Simulation summary

formula  system  method  remark  E<sub>ads</sub> (negative for stable adsorption) [eV]
pyrrole adsorbed on α-cristobalite SiO2(101) with 4.9 single silanols per nm²  associative (non-dissociative) adsorption at 0.61 nm⁻²  rev-vdW-DF2//r²SCAN+rVV10  the same calculation in r2SCAN+rVV10 missed its lab check  -0.69